[harmonic transition-state theory on rev-vdW-DF2] reaction NiCp(NO)* → Ni(Cp)* + NO* on Al/Ni-terminated NiAl(110) precovered with 12.8 Al per nm², 0.94 nm² surface supercell (remark: this method missed its lab check on clean surfaces' barriers; the surface itself rearranges; may be too fast, as any rise to the separated fragments isn't counted): log10 of the forward rate constant in s⁻¹ (200 °C) = 4.3, log10 of the forward rate constant in s⁻¹ (300 °C) = 5.7, log10 of the forward rate constant in s⁻¹ (400 °C) = 6.7, log10 of the reaction probability per collision from the gas (300 °C) = 0.0